Calculated properties

| crystal | space group | system | method | remark | result |
|---|---|---|---|---|---|
| molybdenite (molybdenum disulfide) | P63/mmc | Be-on-Mo substitution (Be_{Mo}), chemical potentials referenced to the elemental phases | HSE | a hybrid suits this metal reservoir poorly; not checked against measurements | formation energy with Fermi level in mid gap 4.68 eV; most stable charge with Fermi level in mid gap -1 e; formation energy with Fermi level at valence band top (charge 0) 5.05 eV; formation energy with Fermi level at valence band top (charge -1) 5.41 eV; formation energy with Fermi level at valence band top (charge -2) 6.36 eV |
| rhombohedral BaTiO3 | R3m | Hf on Ba's site, with the pure elements as reservoirs | HSE | a hybrid suits this metal reservoir poorly; not checked against measurements | formation energy with Fermi level in mid gap -1.04 eV; most stable charge with Fermi level in mid gap 2 e; formation energy with Fermi level at valence band top (charge +2) -5.33 eV |
| cubic Y2O3 | Ia-3 | Li on Y's site, on the 8a site with 6 O neighbours at a mean 2.28 Å, with the pure elements as reservoirs | r2SCAN with HSE06 band edges | not checked against measurements | formation energy with Fermi level in mid gap 6.52 eV; most stable charge with Fermi level in mid gap -2 e |
| zinc selenide | - | W-on-Zn substitution (W_{Zn}), chemical potentials referenced to the elemental phases | rev-vdW-DF2 with HSE06 band edges | not checked against measurements | formation energy with Fermi level in mid gap 4.24 eV; most stable charge with Fermi level in mid gap 2 e |